DFT results

Calculations on monoclinic P21/c Hf₀.₅Zr₀.₅O₂ with 6.25% of the cation sites substituted by W and 3.12% left vacant for charge compensation (stress-free, one quasi-random Zr15Hf14W2O64 cell) with DFT-LDA (remark: not checked against measurements) yield a shortest lattice parameter of the pseudocubic cell of 5.060 Å, a pseudocubic lattice parameter bpc, with apc ≤ bpc ≤ cpc of 5.139 Å and a longest edge of the pseudocubic cell of 5.224 Å.
With r²SCAN+rVV10, we obtain for monoclinic (P21/c) Hf0.5Zr0.5O2 with Sc on 6.25% of the cation sites and compensating vacancies on 1.56% of the O sites (clamped to the polar phase's (111) plane at +1% biaxial strain, in its own lowest orientation, one quasi-random Hf15Zr15Sc2O63 cell) (remark: not checked against measurements) a shortest lattice parameter of the pseudocubic cell of 4.936 Å, a pseudocubic lattice parameter bpc, with apc ≤ bpc ≤ cpc of 5.088 Å and a longest edge of the pseudocubic cell of 5.289 Å.
With DFT (r2SCAN), we obtain for antipolar orthorhombic (Pbca) ZrO₂ doped with 6.25 cat.% Si (clamped to the polar phase's (001) plane at -3% biaxial strain, in its own lowest orientation, one quasi-random Zr30Si2O64 cell) (remark: not checked against measurements) a shortest lattice parameter of the pseudocubic cell of 4.908 Å, a pseudocubic lattice parameter bpc, with apc ≤ bpc ≤ cpc of 5.168 Å and a longest edge of the pseudocubic cell of 5.252 Å.
With r²SCAN+rVV10, we obtain for Al-substituted Pbca HfO₂ (antipolar orthorhombic), Al/(all cations) = 6.25%, compensating O vacancy site fraction = 1.56% (clamped to the polar phase's (111) plane at -3% biaxial strain, in its own lowest orientation, one quasi-random Hf30Al2O63 cell) (remark: not checked against measurements) a shortest lattice parameter of the pseudocubic cell of 4.921 Å, a pseudocubic lattice parameter bpc, with apc ≤ bpc ≤ cpc of 4.975 Å and a longest edge of the pseudocubic cell of 5.139 Å.
With DFT (PBEsol), we obtain for P21/c-phase Hf₀.₅Zr₀.₅O₂ with 6.25% of cation sites Gd, 3.12% of cation sites Ti and 1.56% of O sites vacant to compensate charge (stress-free, one quasi-random Zr15Hf14Gd2TiO63 cell) (remark: not checked against measurements) a shortest lattice parameter of the pseudocubic cell of 5.144 Å, a pseudocubic lattice parameter bpc, with apc ≤ bpc ≤ cpc of 5.203 Å and a longest edge of the pseudocubic cell of 5.291 Å.
Calculations on the tetragonal P42/nmc phase of ZrO₂ with Ge on 6.25% of the cation sublattice and charge-uncompensated vacancies on 3.12% of the O sublattice (stress-free, one quasi-random Zr30Ge2O62 cell) with DFT (r2SCAN) (remark: not checked against measurements) yield a shortest lattice parameter of the pseudocubic cell of 5.094 Å, a pseudocubic lattice parameter bpc, with apc ≤ bpc ≤ cpc of 5.095 Å and a longest edge of the pseudocubic cell of 5.215 Å.
Calculations on tetragonal (P42/nmc) HfO2 with La on 6.25% of the cation sites and Ta on 6.25% of the cation sites (clamped to the polar phase's (001) plane at -2% biaxial strain, in its own lowest orientation, one quasi-random Hf28La2Ta2O64 cell) with DFT-LDA (remark: not checked against measurements; the tetragonal cell is distorted, and is tetragonal only on average) yield a shortest lattice parameter of the pseudocubic cell of 4.917 Å, a pseudocubic lattice parameter bpc, with apc ≤ bpc ≤ cpc of 5.099 Å and a longest edge of the pseudocubic cell of 5.214 Å.
With DFT (PBEsol), we obtain for Co-substituted Pbca HfO₂ (antipolar orthorhombic), Co/(all cations) = 9.38%, compensating O vacancy site fraction = 4.69% (stress-free, one quasi-random Hf29Co3O61 cell) (remark: not checked against measurements) a shortest lattice parameter of the pseudocubic cell of 5.002 Å, a pseudocubic lattice parameter bpc, with apc ≤ bpc ≤ cpc of 5.064 Å and a longest edge of the pseudocubic cell of 5.170 Å.
With DFT (PBEsol), we obtain for HfO₂:Mg (3.12 cat%) in the monoclinic P21/c phase with compensating V_O on 1.56% of sites (clamped to the polar phase's (001) plane at -2% biaxial strain, in its own lowest orientation, one quasi-random Hf31MgO63 cell) (remark: not checked against measurements) a shortest lattice parameter of the pseudocubic cell of 4.915 Å, a pseudocubic lattice parameter bpc, with apc ≤ bpc ≤ cpc of 5.116 Å and a longest edge of the pseudocubic cell of 5.345 Å.
Calculations on tetragonal (P42/nmc) Hf0.5Zr0.5O2 with La on 12.5% of the cation sites and Ta on 12.5% of the cation sites (stress-free, one quasi-random Hf12Zr12La4Ta4O64 cell) with DFT-LDA (remark: not checked against measurements; the tetragonal cell is distorted, and is tetragonal only on average; the atoms moved further after the cell was relaxed, which leaves some stress) yield a shortest lattice parameter of the pseudocubic cell of 5.100 Å, a pseudocubic lattice parameter bpc, with apc ≤ bpc ≤ cpc of 5.110 Å and a longest edge of the pseudocubic cell of 5.145 Å.
With DFT (r2SCAN), we obtain for lanthanum and tantalum co-doped ZrO₂, monoclinic P21/c polymorph, 12.5% and 12.5% of cation sites respectively (stress-free, one quasi-random Zr24La4Ta4O64 cell) (remark: not checked against measurements) a shortest lattice parameter of the pseudocubic cell of 5.199 Å, a pseudocubic lattice parameter bpc, with apc ≤ bpc ≤ cpc of 5.295 Å and a longest edge of the pseudocubic cell of 5.355 Å.
Calculations on Hf₀.₅Zr₀.₅O₂:Dy (12.5 cat%) in the monoclinic P21/c phase with compensating V_O on 3.12% of sites (stress-free, one quasi-random Hf14Zr14Dy4O62 cell) with DFT (r2SCAN) (remark: not checked against measurements) yield a shortest lattice parameter of the pseudocubic cell of 5.180 Å, a pseudocubic lattice parameter bpc, with apc ≤ bpc ≤ cpc of 5.228 Å and a longest edge of the pseudocubic cell of 5.338 Å.
Calculations on polar o-Hf₀.₅Zr₀.₅O₂ with 6.25% of the cations replaced by Al and 1.56% of the O sites left vacant as compensation (clamped to the polar phase's (111) plane at 0% biaxial strain, in its own lowest orientation, one quasi-random Hf15Zr15Al2O63 cell) with r²SCAN+rVV10 (remark: not checked against measurements) yield a shortest lattice parameter of the pseudocubic cell of 5.022 Å, a pseudocubic lattice parameter bpc, with apc ≤ bpc ≤ cpc of 5.043 Å and a longest edge of the pseudocubic cell of 5.244 Å.
Calculations on monoclinic (P21/c) ZrO2 with Ce on 6.25% of the cation sites (clamped to the polar phase's (001) plane at +2% biaxial strain, in its own lowest orientation, one quasi-random Zr30Ce2O64 cell) with r²SCAN+rVV10 (remark: not checked against measurements) yield a shortest lattice parameter of the pseudocubic cell of 5.181 Å, a pseudocubic lattice parameter bpc, with apc ≤ bpc ≤ cpc of 5.189 Å and a longest edge of the pseudocubic cell of 5.394 Å.
Calculations on tetragonal P42/nmc Hf₀.₅Zr₀.₅O₂ with N occupying 3.12% of anion sites and compensating V_O on 1.56% of O sites (stress-free, one quasi-random Hf16Zr16O61N2 cell) with hybrid DFT (HSE06) (remark: not checked against measurements) yield a shortest lattice parameter of the pseudocubic cell of 5.074 Å, a pseudocubic lattice parameter bpc, with apc ≤ bpc ≤ cpc of 5.080 Å and a longest edge of the pseudocubic cell of 5.177 Å.
With DFT (PBEsol), we obtain for non-polar orthorhombic (Pbcn) Hf0.75Zr0.25O2 with uncompensated vacancies on 1.56% of the O sites (stress-free, one quasi-random Hf24Zr8O63 cell) (remark: not checked against measurements) a shortest lattice parameter of the pseudocubic cell of 4.948 Å, a pseudocubic lattice parameter bpc, with apc ≤ bpc ≤ cpc of 5.178 Å and a longest edge of the pseudocubic cell of 5.662 Å.